Crystal  Space group  Case  Theory  Remark  Result
LaLuGeN2O2  P3m1  -  r2SCAN  -  volume 17 Å³ per atom
SrLaRu2Si2  P4mm  -  r2SCAN  -  formation energy -0.7 eV per atom
Sr2Y2O2S3  C2/m  lattice parameters set to Sr2Bi2O2S3 values  EV93  doubtful  mean electron effective mass 0.78 electron masses
TaMo2Si3C6  P3m1  -  SCAN+rVV10  -  volume 12 Å³ per atom
FeIr2Al4  I4/mmm  -  PBEsol+DMFT  -  computed band gap 0.0 eV
ZrNi2As2  I4/mmm  -  PBEsol  -  density of states within about 0.2 eV of the Fermi level 0.521 states/eV per atom; elastic constant C11 212.0 GPa; elastic constant C12 124.8 GPa; elastic constant C13 131.4 GPa; elastic constant C33 178.9 GPa; elastic constant C44 -1.73 GPa
ordered In0.2Al0.4Ga0.4Sb  Cm  ordered, space group Imm2  PBEsol  -  volume 30 Å³ per atom
InPbBi  Cm  -  HSE06  -  volume 31 Å³ per atom